Compound; Symmetry; Case; Theory; Calculated bandgap energy [eV]
quaternary Heusler MnRhCoSn; F-43m; -; r²SCAN; 0.00
cubic YPd₂Bi; Pm3̄m; -; WC; 0.00
tetragonal titanium(III) oxyfluoride; P4₁2₁2; in the unit cell of VOF; DFT-LDA; 0.00
tetragonal cesium sodium scandium chloride; P4/mmm; P4/mmm configuration, 33% heteroatomic pairs; r2SCANh; 2.83